Simulation summary

VZnMg$_{6}$O$_{8}$ (P4/mmm), at a temperature of 300 K by r2SCAN+U -> 3rd-order/2nd-order force ratio in percent for thermal displacements with classical statistics 14, Γ$_{4ph}$ as a percentage of Γ$_{total}$ for heat-carrying phonons 6
MnMgGe$_{2}$O$_{6}$ (C2/c), at a temperature of 600 K by r2SCAN+U -> 3rd-order/2nd-order force ratio in percent for thermal displacements with classical statistics 22, Γ$_{4ph}$ as a percentage of Γ$_{total}$ for heat-carrying phonons 8, percent of lattice heat conduction due to interband phonon tunneling 16
Ga$_{2}$Ag$_{2}$TeSe$_{3}$ (C2), at a temperature of 300 K by r2SCAN+rVV10 -> 3rd-order/2nd-order force ratio in percent for thermal displacements with classical statistics 23, Γ$_{4ph}$ as a percentage of Γ$_{total}$ for heat-carrying phonons 28, percent of lattice heat conduction due to interband phonon tunneling 19
MgGa4O7 (C2/c), at 600 K by r²SCAN -> 3rd-order/2nd-order force ratio in percent for thermal displacements with classical statistics 22, Γ$_{4ph}$ as a percentage of Γ$_{total}$ for heat-carrying phonons 24, percent of lattice heat conduction due to interband phonon tunneling 22
Al$_{3}$Ir (P6$_{3}$/mmc), at a temperature of 600 K by r²SCAN -> 3rd-order/2nd-order force ratio in percent for thermal displacements with classical statistics 23, Γ$_{4ph}$ as a percentage of Γ$_{total}$ for heat-carrying phonons 10, percent of lattice heat conduction due to interband phonon tunneling 15
Al$_{2}$SiS (I$\bar{4}$2d), at a temperature of 600 K by r²SCAN -> 3rd-order/2nd-order force ratio in percent for thermal displacements with classical statistics 25, Γ$_{4ph}$ as a percentage of Γ$_{total}$ for heat-carrying phonons 15, percent of lattice heat conduction due to interband phonon tunneling 4
MgGeO$_{3}$ (P2$_{1}$/m), at a temperature of 300 K by r2SCAN+rVV10 -> 3rd-order/2nd-order force ratio in percent for thermal displacements with classical statistics 15, Γ$_{4ph}$ as a percentage of Γ$_{total}$ for heat-carrying phonons 6, percent of lattice heat conduction due to interband phonon tunneling 2
ZnCuLa$_{2}$As$_{2}$O$_{2}$ (P$\bar{4}$m2), at a temperature of 600 K by r²SCAN -> 3rd-order/2nd-order force ratio in percent for thermal displacements with classical statistics 25, Γ$_{4ph}$ as a percentage of Γ$_{total}$ for heat-carrying phonons 19, percent of lattice heat conduction due to interband phonon tunneling 6
AgCd2AlSe4 (I-42m), at 300 K by r2SCAN+rVV10 -> 3rd-order/2nd-order force ratio in percent for thermal displacements with classical statistics 23, Γ$_{4ph}$ as a percentage of Γ$_{total}$ for heat-carrying phonons 35, percent of lattice heat conduction due to interband phonon tunneling 6
In$_{4}$Sc$_{2}$O$_{9}$ (P$\bar{3}$c1), at a temperature of 300 K by r²SCAN -> 3rd-order/2nd-order force ratio in percent for thermal displacements with classical statistics 16, Γ$_{4ph}$ as a percentage of Γ$_{total}$ for heat-carrying phonons 4, percent of lattice heat conduction due to interband phonon tunneling 5
Ba$_{2}$Cu$_{7}$As$_{6}$O$_{24}$ (P$\bar{1}$), at a temperature of 600 K by r²SCAN -> 3rd-order/2nd-order force ratio in percent for thermal displacements with classical statistics 23, Γ$_{4ph}$ as a percentage of Γ$_{total}$ for heat-carrying phonons 22, percent of lattice heat conduction due to interband phonon tunneling 48
Bi$_{2}$YbO$_{4}$Br (P4/mmm), at a temperature of 300 K by r²SCAN -> 3rd-order/2nd-order force ratio in percent for thermal displacements with classical statistics 15, Γ$_{4ph}$ as a percentage of Γ$_{total}$ for heat-carrying phonons 10, percent of lattice heat conduction due to interband phonon tunneling 3